{"compound": "orthorhombic Cu3MgO4", "space_group": "No. 65", "method": "SOGGA", "electronic density of states near the Fermi level (within about 0.4 eV) [states/eV per atom]": 0.475, "degree of spin polarisation around EF [%]": -12.42, "max. atomic spin moment ms [Bohr magnetons]": 0.588}
{"compound": "rhombohedral Au3K3As2", "space_group": "No. 166", "method": "hybrid DFT (HSE06)", "computed largest energy gap near the Fermi level [eV]": 1.593, "computed energy gap between occupied and unoccupied states [eV]": 1.593}
{"compound": "trigonal AlGa3P2Sb2", "space_group": "No. 156", "system": "neutral antimony vacancy (next to 3 Al and 1 Ga), 32-atom cell, from the pure elements", "method": "mBEEF", "remark": "doubtful: it includes the strain energy of another functional's geometry", "E_f [eV]": 3.07}
{"compound": "MgSc2Hf", "space_group": "P4/mmm", "system": "neutral Mg-on-Sc antisite, 48-atom cell, from the pure elements", "method": "mBEEF", "remark": "doubtful: it includes the strain energy of another functional's geometry", "E_f [eV]": 0.03}